Calculated properties

At the DFT (PBEsol) level, SiSe2 (C2) (+2% biaxial strain in the (001) plane) shows a computed min. direct gap of 1.458 eV.

At the HSE06@PBE level, cubic ordered Ba0.5Sr0.5Hf0.5Zr0.5O3 (F-43m) shows a computed min. direct gap of 5.227 eV.